Simulation summary

We ran PBEsol on NaInRuH6 (space group P312) and found that its formation energy is -0.1 eV per atom.
When dimagnesium titanate (space group Imma) is calculated with PBEsol, the volume is 11 Å³ per atom.
We ran PBEsol on Ge6SiC (space group P3m1) (biaxial ε∥ = -1.5%, (0001) plane) and found that its lowest optical phonon at the zone centre (negative if imaginary) is 49.85 cm⁻¹.
When AgBiSF2 (space group Cmcm) is calculated with PBEsol, the lowest optical phonon at the zone centre (negative if imaginary) is 34.10 cm⁻¹.
When Cd5Ag (space group P-6m2) (with the lattice vectors of Au5Ag) is calculated with r2SCAN, the mean distance to the nearest neighbour is 2.864 Å and the mean distance from the Cd site to its 12 nearest neighbours is 2.924 Å.
We ran PBEsol on Li3BrICl (space group Cc) and found that its static dielectric constant is 5.
We ran PET-OMAD-S (machine-learned potential) on MgHf3N (space group Pm-3m) and found that its shear modulus (Hill average) is 64.29 GPa, its Young's modulus (Hill average) is 166.1 GPa, its elastic constant C11 is 222.0 GPa, its elastic constant C12 is 88.70 GPa, its elastic constant C44 is 62.76 GPa and its Poisson's ratio (Hill average) is 0.292.
We ran rev-vdW-DF2 on Pb3HgSe2Te2 (space group P3m1) (remark: doubtful) and found that its hole mass (harmonic mean over directions) is 0.208 m_e.